Cu3Sn (space group P63/mmc), +1.5% biaxial strain in the (11-20) plane
functional: PET-MAD-S 1.6 (machine-learned potential)
strain energy per atom: 2.934 meV/atom
average in-plane stress (tensile positive): 2.186 GPa

rhombohedral B5P3Sb2 (space group R3m), under biaxial strain of +3% in the (0001) plane
functional: SevenNet-0+D3(BJ) (machine-learned potential)
strain energy per atom: 20.26 meV/atom
average in-plane stress (tensile positive): 7.634 GPa

orthorhombic BaAlGaSe4 (space group Ama2), [001] axis strained uniaxially by -1.5%
functional: DFT-r2SCAN
strain energy per atom: 1.523 meV/atom
uniaxial normal stress (compression negative): -1.101 GPa

orthorhombic Tl2H2I3Br (space group Fmm2), under biaxial strain of +1% in the (001) plane
functional: SCAN+rVV10
strain energy per atom: 0.549 meV/atom
average in-plane stress (tensile positive): 0.332 GPa

hexagonal CaCdAsH (space group P63mc), [11-20] axis strained uniaxially by +0.5%
functional: GAM
strain energy per atom: 0.082 meV/atom
uniaxial normal stress (compression negative): 0.297 GPa

orthorhombic KCaBr3 (potassium calcium bromide) (space group Cmcm), under biaxial strain of -1.5% in the (001) plane
functional: DFT-r2SCAN
strain energy per atom: 1.834 meV/atom
average in-plane stress (tensile positive): -0.622 GPa

BaZrO3 (space group I4/mcm), +4.5% shear strain between [110] and [001]
functional: r2SCAN+D3(BJ)-ATM
strain energy per atom: 8.345 meV/atom
shear component of the stress tensor: 4.078 GPa

WO3 (space group P21/c), +3.6% shear strain between [001] and [010]
functional: DFT-HSE06
remark: doubtful
strain energy per atom: 3.486 meV/atom
shear component of the stress tensor: 2.148 GPa

TaNO (space group I41md), -1.5% biaxial strain in the (001) plane
functional: MS0
strain energy per atom: 7.316 meV/atom
average in-plane stress (tensile positive): -5.562 GPa

rhombohedral Cs2SnHgBr6 (space group R-3), under biaxial strain of +1.2% in the (0001) plane
functional: MACE-MPA-0+D3(BJ) (machine-learned potential)
strain energy per atom: 1.097 meV/atom
average in-plane stress (tensile positive): 0.387 GPa

delta-titanium nitride, under biaxial strain of +2% in the (111) plane
functional: PET-MAD-S 1.6 (machine-learned potential)
strain energy per atom: 10.02 meV/atom
average in-plane stress (tensile positive): 8.328 GPa

monoclinic Sr2SnI6 (space group C2/m), under biaxial strain of +3% in the (001) plane
functional: DFT (LDA)
strain energy per atom: 6.381 meV/atom
average in-plane stress (tensile positive): 0.752 GPa

B3 magnesium telluride, [001] axis strained uniaxially by +2.4%
functional: DFT-r2SCAN
strain energy per atom: 1.482 meV/atom
uniaxial normal stress (compression negative): 0.613 GPa

monoclinic Ba2SnPbO6 (space group C2/m), [100] axis strained uniaxially by -2%
functional: DFT-PBEsol
strain energy per atom: 3.368 meV/atom
uniaxial normal stress (compression negative): -3.656 GPa

Zr3Sc3Ru2Pd4 (space group I4/mmm), +1.6% biaxial strain in the (110) plane
functional: SevenNet-l3i5 (machine-learned potential)
strain energy per atom: 2.455 meV/atom
average in-plane stress (tensile positive): 1.435 GPa

CaSbO2Cl (space group P21/m), +1% biaxial strain in the (001) plane
functional: PBEsol+D3(BJ)
strain energy per atom: 0.926 meV/atom
average in-plane stress (tensile positive): 0.977 GPa